| crystal | space group | functional | remark | net spin moment [μB/atom] |
|---|---|---|---|---|
| trigonal Pt2 Sc3 | P-3m1, No. 164 | r2SCAN+rVV10 | - | 0.00 |
| Er2Pt2O7 | Fd-3m | r2SCAN meta-GGA | 4f moments left out | 0.00 |
| orthorhombic Mn2 O5 Sr2 | Pbam, No. 55 | r2SCAN meta-GGA | - | 0.00 |
| S | R-3 | r2SCAN+rVV10 | - | 0.00 |
| AgCo4GaSe8 | F-43m | r2SCAN meta-GGA | - | 0.00 |
| rocksalt barium sulfide | - | r2SCAN+rVV10 | - | 0.00 |
| LiSrGa4 | P6/mmm | r2SCAN meta-GGA | - | 0.00 |
| ThAgSn2 | I4/mmm | r2SCAN+rVV10 | - | 0.00 |